tetragonal Ni24Ge8N in P4/mmm, No. 123 (nonmagnetic calculation) was studied in r2SCAN, where its formation energy equals -0.1 eV/atom.

ilmenite-type SnCdO3(0001) was studied in r2SCAN, where its semilocal electron affinity equals 4.57 eV and its semilocal ionisation energy equals 6.41 eV.

Within derived from a search for surface states (r2SCAN+rVV10), CdAl2Se4 in Fd-3m (remark: may differ on a face or cut of like energy) is found to have a share of the crystal's semilocal gap that the face keeps of 60 %.

Within r2SCAN, Fe5Al6 in I4/mmm is found to have a mean surface energy of the equilibrium shape of 1.75 J/m², a flatness of the equilibrium shape of 1.166 and an elongation of the equilibrium shape of 1.

triclinic Ag5Mg2Li2(1-11) in P-1, No. 2 was studied in r2SCAN, where its work function equals 3.5 eV.

monoclinic Cu8LaBa15O24 in C2, No. 5 was studied in r2SCAN+U, where its bulk modulus equals 90 GPa.

Within the study of doping limits (r2SCAN+rVV10, against HSE06's band edges), wurtz-stannite CdCu2SiS4 is found to have a n-type doping limit below the conduction-band bottom of 1.03 eV and a p-type doping limit above the valence-band top of 0.10 eV.

Within r2SCAN, NbIr2 in I41/amd is found to have a formation energy of -0.6 eV/atom.

orthorhombic ZnHg2O3(001) in Cmc2_1, No. 36 was studied in r2SCAN, where its surface energy equals 0.6 J/m2.

Within HSE06, orthorhombic HgGeN2 in Pna2_1, No. 33 is found to have a complexity factor of the electrons in HSE06 of 0.9, an electron mass in HSE06, in the lightest direction of 0.14 mₑ, an electron mass in HSE06, in the heaviest direction of 0.16 mₑ, a least vertical distance from the electrons' band to the next, near its edge, in HSE06 of 2.76 eV, an assured complexity factor of the electrons in HSE06 of 0.9 and an assured density-of-states mass of the electrons in HSE06 of 0.14 mₑ.

Within PBEsol, rhombohedral Ni6HfSi4(01-15) in R-3m, No. 166 (nonmagnetic calculation) is found to have a work function of 4.8 eV.

Within r2SCAN, orthorhombic Ti2ZrS(011) in Cmcm, No. 63 is found to have a work function of 4.1 eV.